DFT results

InCa2IO6 [#146] was studied in DFT (r2SCAN), where its formation energy equals -1.70 eV/atom.
Ba4SbAs3O14 [C2/m] was studied in r²SCAN+D3(BJ) (remark: doubtful: it includes the strain energy of another functional's geometry), where its formation energy equals -2.07 eV/atom.
In5GaAs2Bi4 [C2] was studied in hybrid DFT (HSE06), where its formation energy equals -0.13 eV/atom.
As measured, Bi2Se3 (R-3m) has a formation enthalpy of -145.5 kJ/mol (298.15 K). Bi2Se3 [#164] was studied in MACE-MPA-0+D3(BJ) (machine-learned potential), where its formation energy equals -0.45 eV/atom.
HfS [#216] was studied in r²SCAN+rVV10, where its formation energy equals -0.96 eV/atom.
YFrS2 [#194] was studied in PET-MAD-S 1.6+D3(BJ) (machine-learned potential), where its formation energy equals -2.17 eV/atom.
Y2CoNiB2N2 [P-4m2] was studied in DFT (r2SCAN), where its formation energy equals -1.20 eV/atom.
InSn2Au3 [#187] was studied in rev-vdW-DF2, where its formation energy equals 0.01 eV/atom.
Ga2AlNP2 [Imm2] was studied in DFT-LDA, where its formation energy equals -0.52 eV/atom.
Within DFT (PBEsol), YLiS2 [#166] is found to have a formation energy of -1.93 eV/atom.
Within DFT (PBEsol), BaPb2O3 [Imma] is found to have a formation energy of -1.64 eV/atom.
ordered HgBe2S1.5Se1.5 [#156] was studied in PBEsol+D3(BJ) (remark: doubtful: it includes the strain energy of another functional's geometry), where its formation energy equals -0.61 eV/atom.
ordered Sn0.8Ge0.2Se [#79] was studied in DFT (r2SCAN), where its formation energy equals -0.35 eV/atom.
Within SCAN, ZnAgCaSi2 [#119] (remark: doubtful: it includes the strain energy of another functional's geometry) is found to have a formation energy of -0.32 eV/atom.
ordered ZnS0.8Te0.2 [#44] was studied in DFT (PBEsol), where its formation energy equals -0.71 eV/atom.
Al3ZnSc2 [#166] was studied in DFT-LDA (remark: doubtful: it includes the strain energy of another functional's geometry), where its formation energy equals -0.49 eV/atom.
HfZrTi2S8 [P3m1] was studied in r²SCAN+D3(BJ), where its formation energy equals -1.71 eV/atom.
Cd6HgSeTe6 [#160] was studied in DFT-LDA, where its formation energy equals -0.34 eV/atom.
LiNb3O8 [C2/c] was studied in TM (remark: doubtful: it includes the strain energy of another functional's geometry), where its formation energy equals -2.70 eV/atom.
Li2HfCl6 [R-3] was studied in rev-vdW-DF2, where its formation energy equals -2.08 eV/atom.
Ti3Si [#223] was studied in OFR2, where its formation energy equals -0.44 eV/atom.
ordered Rb0.25K0.75IBr0.5Cl0.5 [#1] was studied in DFT (r2SCAN), where its formation energy equals -1.50 eV/atom.
PtCr [#123] was studied in RPA@PBEsol (remark: not the ground state; doubtful: it includes the strain energy of another functional's geometry), where its formation energy equals -0.22 eV/atom.
Within DFT (r2SCAN), Pb3Ge3S2Se2Te2 [#8] is found to have a formation energy of -0.34 eV/atom.